DFT results

| formula | symmetry | case | functional | remark | result |
|---|---|---|---|---|---|
| Sr3In4 | Immm | - | r2SCAN | - | near-Fermi-level density of states (DOS, window half-width ≈ 0.2 eV) 0.453 states/eV per atom |
| Y2CuZn | P4/mmm | - | rMS-RPBEl | - | near-Fermi-level density of states (DOS, window half-width ≈ 0.2 eV) 0.780 states/eV per atom; average v_F 3.744 10⁵ m/s |
| MgRuSn2O6 | C2/m | - | r2SCAN | doubtful: it relaxed to a cell whose proportions differ from the given one's by over 8% | near-Fermi-level density of states (DOS, window half-width ≈ 0.2 eV) 0.361 states/eV per atom; Hill-averaged shear modulus G_H 50.96 GPa; aggregate Young's modulus Y (VRH) 135.1 GPa; largest atomic spin magnetic moment 0.078 μB; Poisson's ratio (Voigt–Reuss–Hill average) 0.326; longitudinal sound speed in the polycrystalline material 5.462 km/s |
| titanium aluminum hydride TiAlH₆ | R3̄, no. 148 | in the unit cell of CrAlH₆ | r2SCAN | doubtful: the run may have ended in a false, metastable or unconverged electronic or spin state | near-Fermi-level density of states (DOS, window half-width ≈ 0.2 eV) 0.385 states/eV per atom |
| TiMoCu intermetallic | P4/nmm, no. 129 | - | WC | - | near-Fermi-level density of states (DOS, window half-width ≈ 0.2 eV) 0.535 states/eV per atom |
| calcium lanthanum indium nitride Ca₂LaInN | P4/mmm, no. 123 | - | MS0 | - | near-Fermi-level density of states (DOS, window half-width ≈ 0.2 eV) 0.780 states/eV per atom |
| ordered YP₀.₅Sb₀.₅ | P4/mmm, no. 123 | - | LDA | - | near-Fermi-level density of states (DOS, window half-width ≈ 0.2 eV) 0.111 states/eV per atom; Hill-averaged shear modulus G_H 51.85 GPa; aggregate Young's modulus Y (VRH) 128.4 GPa; second-order elastic constant C11 146.5 GPa; second-order elastic constant C12 75.56 GPa; second-order elastic constant C13 21.99 GPa |
| Ga₄N₃As | P3m1, no. 156 | biaxially strained by +3% in the (101̄0) plane | HSE12 | - | near-Fermi-level density of states (DOS, window half-width ≈ 0.2 eV) 0.075 states/eV per atom |
| Hf₂RhCu₃ intermetallic | P4mm, no. 99 | under 4 GPa pressure | r2SCAN+rVV10 | - | near-Fermi-level density of states (DOS, window half-width ≈ 0.2 eV) 0.460 states/eV per atom |
| MgSc2In | Pmmm | - | MS2 | - | near-Fermi-level density of states (DOS, window half-width ≈ 0.2 eV) 0.835 states/eV per atom |
| iron gallium telluride FeGa₂Te₄ | P4̄2m, no. 111 | uniaxial [001] strain of -2.4% | WC | not the ground state | near-Fermi-level density of states (DOS, window half-width ≈ 0.2 eV) 0.346 states/eV per atom; spin polarization near E_F -77.00 %; largest atomic spin magnetic moment 3.048 μB |
| La₃As₂S | Immm, no. 71 | - | r2SCAN | - | near-Fermi-level density of states (DOS, window half-width ≈ 0.2 eV) 0.295 states/eV per atom |
| CrB-type MoB | - | biaxially strained by +1.2% in the (100) plane | WC | - | near-Fermi-level density of states (DOS, window half-width ≈ 0.2 eV) 0.464 states/eV per atom; average v_F 5.760 10⁵ m/s |
| LuRhPtAu intermetallic | Pmmm, no. 47 | - | r2SCAN | - | near-Fermi-level density of states (DOS, window half-width ≈ 0.2 eV) 0.706 states/eV per atom; average v_F 3.703 10⁵ m/s |
| zirconium gold antimonide ZrAu₅Sb | P4/mmm, no. 123 | in the unit cell of ZrPt₅Sb | r2SCAN+SOC | - | near-Fermi-level density of states (DOS, window half-width ≈ 0.2 eV) 0.436 states/eV per atom |
| RuNiP | P-62m | - | OFR2 | - | near-Fermi-level density of states (DOS, window half-width ≈ 0.2 eV) 0.757 states/eV per atom |